DFT results

HSE06 predicts that ZnBe4SSe4 [I-4m2] has a formation energy from the elements of -0.94 eV/atom.
LDA gives SrLaAgIn [F-43m, cubic] a formation energy from the elements of -0.36 eV/atom.